## ordered Al₀.₇₅Ga₀.₂₅N (Pm3̄m)
CHGNet 0.3.0+D3(BJ) (machine-learned potential) results
alloy formation enthalpy from the Fm3̄m parent compounds AlN and GaN: 24.39 meV atom⁻¹